Computed values

glassy B0.42Si0.3C0.21H0.07 (ρ = 2.500 g/cm³) by r²SCAN+rVV10 (remark: a learned potential made the glass) -> minimum thermal conductivity at 300 K (Cahill-Pohl model) 1.7 W/m-K, high-T Cahill-Watson-Pohl minimum thermal conductivity 2.6 W/m-K, longitudinal speed of sound 10.2 km s⁻¹, shear sound velocity 6.17 km s⁻¹
glassy Hf0.78Y0.22OxNy (N/(N+O) = 0.33) by r²SCAN+rVV10 (remark: a learned potential made the glass) -> minimum thermal conductivity at 300 K (Cahill-Pohl model) 0.91 W/m-K, high-T Cahill-Watson-Pohl minimum thermal conductivity 1.0 W/m-K, longitudinal speed of sound 4.90 km s⁻¹, shear sound velocity 2.58 km s⁻¹
amorphous Si57C31N12 at 2.736 g/cm³ by r²SCAN+rVV10 (remark: a learned potential made the glass) -> minimum thermal conductivity at 300 K (Cahill-Pohl model) 1.5 W/m-K, high-T Cahill-Watson-Pohl minimum thermal conductivity 2.2 W/m-K, longitudinal speed of sound 9.63 km s⁻¹, shear sound velocity 5.93 km s⁻¹
glassy Ge49Se19Te32 by r²SCAN+rVV10 (remark: a learned potential made the glass; its conductivities tend to be high) -> minimum thermal conductivity at 300 K (Cahill-Pohl model) 0.33 W/m-K, high-T Cahill-Watson-Pohl minimum thermal conductivity 0.33 W/m-K, longitudinal speed of sound 2.65 km s⁻¹, shear sound velocity 1.47 km s⁻¹
glassy Al0.5Si0.5OxNy (N/(N+O) = 0.07) by r²SCAN+rVV10 (remark: a learned potential made the glass) -> minimum thermal conductivity at 300 K (Cahill-Pohl model) 1.3 W/m-K, high-T Cahill-Watson-Pohl minimum thermal conductivity 1.6 W/m-K, longitudinal speed of sound 7.13 km s⁻¹, shear sound velocity 4.06 km s⁻¹
glassy Ta0.51Ti0.49O2.255 by r²SCAN+rVV10 (remark: a learned potential made the glass) -> minimum thermal conductivity at 300 K (Cahill-Pohl model) 0.91 W/m-K, high-T Cahill-Watson-Pohl minimum thermal conductivity 1.0 W/m-K, longitudinal speed of sound 4.72 km s⁻¹, shear sound velocity 2.56 km s⁻¹
glassy Hf0.77Si0.09Zr0.09Ta0.05O2.025 by r²SCAN+rVV10 (remark: a learned potential made the glass) -> minimum thermal conductivity at 300 K (Cahill-Pohl model) 0.94 W/m-K, high-T Cahill-Watson-Pohl minimum thermal conductivity 1.0 W/m-K, longitudinal speed of sound 4.84 km s⁻¹, shear sound velocity 2.50 km s⁻¹
glassy La0.49Hf0.26Ba0.25OxNy (N/(N+O) = 0.13) by r²SCAN+rVV10 (remark: a learned potential made the glass) -> minimum thermal conductivity at 300 K (Cahill-Pohl model) 0.62 W/m-K, high-T Cahill-Watson-Pohl minimum thermal conductivity 0.65 W/m-K, longitudinal speed of sound 3.98 km s⁻¹, shear sound velocity 2.00 km s⁻¹
glassy LaOxNy (N/(N+O) = 0.13) by r²SCAN+rVV10 (remark: a learned potential made the glass) -> minimum thermal conductivity at 300 K (Cahill-Pohl model) 0.65 W/m-K, high-T Cahill-Watson-Pohl minimum thermal conductivity 0.69 W/m-K, longitudinal speed of sound 4.28 km s⁻¹, shear sound velocity 2.14 km s⁻¹
amorphous Ge15Se85 by r²SCAN+rVV10 (remark: a learned potential made the glass; its conductivities tend to be high) -> minimum thermal conductivity at 300 K (Cahill-Pohl model) 0.24 W/m-K, high-T Cahill-Watson-Pohl minimum thermal conductivity 0.25 W/m-K, longitudinal speed of sound 2.06 km s⁻¹, shear sound velocity 1.13 km s⁻¹
glassy In11Sb12Te77 by r²SCAN+rVV10 (remark: a learned potential made the glass; its conductivities tend to be high) -> minimum thermal conductivity at 300 K (Cahill-Pohl model) 0.23 W/m-K, high-T Cahill-Watson-Pohl minimum thermal conductivity 0.23 W/m-K, longitudinal speed of sound 2.21 km s⁻¹, shear sound velocity 1.17 km s⁻¹
amorphous Sb19As9Se72 by r²SCAN+rVV10 (remark: a learned potential made the glass; its conductivities tend to be high) -> minimum thermal conductivity at 300 K (Cahill-Pohl model) 0.26 W/m-K, high-T Cahill-Watson-Pohl minimum thermal conductivity 0.26 W/m-K, longitudinal speed of sound 2.19 km s⁻¹, shear sound velocity 1.18 km s⁻¹
glassy Si0.57Sr0.35Al0.08OxNy (N/(N+O) = 0.36) by r²SCAN+rVV10 (remark: a learned potential made the glass) -> minimum thermal conductivity at 300 K (Cahill-Pohl model) 1.0 W/m-K, high-T Cahill-Watson-Pohl minimum thermal conductivity 1.2 W/m-K, longitudinal speed of sound 5.82 km s⁻¹, shear sound velocity 3.21 km s⁻¹
glassy As27In15S58 by r²SCAN+rVV10 (remark: a learned potential made the glass; its conductivities tend to be high) -> minimum thermal conductivity at 300 K (Cahill-Pohl model) 0.38 W/m-K, high-T Cahill-Watson-Pohl minimum thermal conductivity 0.39 W/m-K, longitudinal speed of sound 2.94 km s⁻¹, shear sound velocity 1.55 km s⁻¹
glassy Zr0.58Ta0.3Si0.12O2.15 by r²SCAN+rVV10 (remark: a learned potential made the glass) -> minimum thermal conductivity at 300 K (Cahill-Pohl model) 0.97 W/m-K, high-T Cahill-Watson-Pohl minimum thermal conductivity 1.1 W/m-K, longitudinal speed of sound 5.07 km s⁻¹, shear sound velocity 2.79 km s⁻¹
glassy Ge11Te89 by r²SCAN+rVV10 (remark: a learned potential made the glass; its conductivities tend to be high) -> minimum thermal conductivity at 300 K (Cahill-Pohl model) 0.22 W/m-K, high-T Cahill-Watson-Pohl minimum thermal conductivity 0.23 W/m-K, longitudinal speed of sound 2.15 km s⁻¹, shear sound velocity 1.14 km s⁻¹
amorphous Si75Ca25 oxynitride with 51% N by r²SCAN+rVV10 (remark: a learned potential made the glass) -> minimum thermal conductivity at 300 K (Cahill-Pohl model) 1.3 W/m-K, high-T Cahill-Watson-Pohl minimum thermal conductivity 1.6 W/m-K, longitudinal speed of sound 7.29 km s⁻¹, shear sound velocity 4.13 km s⁻¹
glassy B43C28N29 (ρ = 3.231 g/cm³) by r²SCAN+rVV10 (remark: a learned potential made the glass; the glass is under strong stress) -> minimum thermal conductivity at 300 K (Cahill-Pohl model) 1.9 W/m-K, high-T Cahill-Watson-Pohl minimum thermal conductivity 5.5 W/m-K, longitudinal speed of sound 15.0 km s⁻¹, shear sound velocity 9.09 km s⁻¹
amorphous Sb16Te69Se15 by r²SCAN+rVV10 (remark: a learned potential made the glass; its conductivities tend to be high) -> minimum thermal conductivity at 300 K (Cahill-Pohl model) 0.23 W/m-K, high-T Cahill-Watson-Pohl minimum thermal conductivity 0.23 W/m-K, longitudinal speed of sound 2.17 km s⁻¹, shear sound velocity 1.14 km s⁻¹
amorphous Si68C22O10 at 2.239 g/cm³ by r²SCAN+rVV10 (remark: a learned potential made the glass) -> minimum thermal conductivity at 300 K (Cahill-Pohl model) 1.2 W/m-K, high-T Cahill-Watson-Pohl minimum thermal conductivity 1.4 W/m-K, longitudinal speed of sound 7.63 km s⁻¹, shear sound velocity 4.83 km s⁻¹
glassy Hf0.67Lu0.18Ta0.09La0.06O1.925 by r²SCAN+rVV10 (remark: a learned potential made the glass) -> minimum thermal conductivity at 300 K (Cahill-Pohl model) 0.86 W/m-K, high-T Cahill-Watson-Pohl minimum thermal conductivity 0.94 W/m-K, longitudinal speed of sound 4.54 km s⁻¹, shear sound velocity 2.37 km s⁻¹
glassy Hf0.72Sr0.28OxNy (N/(N+O) = 0.29) by r²SCAN+rVV10 (remark: a learned potential made the glass) -> minimum thermal conductivity at 300 K (Cahill-Pohl model) 0.76 W/m-K, high-T Cahill-Watson-Pohl minimum thermal conductivity 0.82 W/m-K, longitudinal speed of sound 4.35 km s⁻¹, shear sound velocity 2.24 km s⁻¹
glassy As28Ge31Se41 by r²SCAN+rVV10 (remark: a learned potential made the glass; its conductivities tend to be high) -> minimum thermal conductivity at 300 K (Cahill-Pohl model) 0.34 W/m-K, high-T Cahill-Watson-Pohl minimum thermal conductivity 0.34 W/m-K, longitudinal speed of sound 2.67 km s⁻¹, shear sound velocity 1.47 km s⁻¹
amorphous In62Ga38 oxide by r²SCAN+rVV10 (remark: a learned potential made the glass) -> minimum thermal conductivity at 300 K (Cahill-Pohl model) 0.93 W/m-K, high-T Cahill-Watson-Pohl minimum thermal conductivity 1.0 W/m-K, longitudinal speed of sound 5.12 km s⁻¹, shear sound velocity 2.57 km s⁻¹